monoclinic La₃Y₂ScTe₆ (C2/m) | r2SCAN+rVV10 | width of hyperbolic range 0.00 eV | mean interband ε2 from 800 to 2500 nm 5.0
orthorhombic Y₃GeTe₂ (Immm) | r2SCAN+rVV10 | width of hyperbolic range 0.00 eV | mean interband ε2 from 800 to 2500 nm 1.8
orthorhombic Sc₃SeS₂ (Immm) | DFT (r2SCAN) | width of hyperbolic range 0.00 eV | mean interband ε2 from 800 to 2500 nm 20
tetragonal HfZr₂Au (P4mm) | DFT (r2SCAN) | width of hyperbolic range 0.00 eV | mean interband ε2 from 800 to 2500 nm 47
hexagonal Zr₄AuC₂Sb (P6̄m2) | DFT (r2SCAN) | width of hyperbolic range 0.00 eV | mean interband ε2 from 800 to 2500 nm 42
Y4NiRh2 (R-3m) | DFT (r2SCAN) | width of hyperbolic range 0.00 eV | mean interband ε2 from 800 to 2500 nm 29
tetragonal Ca₂Pd₃PtSn₄ (P4̄m2) | DFT (r2SCAN) | width of hyperbolic range 0.00 eV | mean interband ε2 from 800 to 2500 nm 39
PdPb2 (I4/mcm) | DFT (r2SCAN) | width of hyperbolic range 0.00 eV | mean interband ε2 from 800 to 2500 nm 51